Calculated properties

We ran LDA on carbon (R-3m) (-1.6% biaxial strain in the (0001) plane) and found that its min. optical phonon freq. at Γ (imag. as negative) is 30.11 cm-1.
We ran PET-OMAD-S (machine-learned potential) on In2B3NAs4 (R3m) (remark: without LO-TO splitting) and found that its highest optical phonon frequency at Γ is 947 cm-1.
We ran r2SCAN on Au2Cu2InSn (I4mm) (+2.25% shear strain between [110] and [001]) and found that its density of states within about 0.2 eV of the Fermi energy is 0.289 states/eV per atom, its energy relative to the unstrained structure is 1.057 meV per atom and its σ_shear is 0.838 GPa.
When Y3Sc2Al2N7 (R3m) (-1.5% biaxial strain in the (0001) plane) is calculated with PBE, the length of lattice vector a is 3.202 Å, the lattice parameter c is 55.52 Å, the density is 5.141 g/cc, the mean nearest-neighbour distance is 2.247 Å, the minimum distance from Y to its nearest neighbors is 2.354 Å and the longest center-to-vertex distance in the Y coordination polyhedron is 2.363 Å.